At the HSE06 level, orthorhombic Mn₅Al₆ (Immm) shows a calculated bandgap energy of 0.0 eV. Measurements on unstrained Ni3Ga (Cu3Au type, Pm-3m) find a band gap of 0 eV (a metal, no gap). At the HSE06 level, Ni3Ga (I4/mmm) (+1.5% uniaxial strain along [110]) shows a calculated bandgap energy of 0.0 eV. According to HSE06, monoclinic AgAlGeS₄ (C2) has a calculated bandgap energy of 2.5 eV. According to HISS+SOC, TiNiSi2 (Pmn21) has a calculated bandgap energy of 0.0 eV.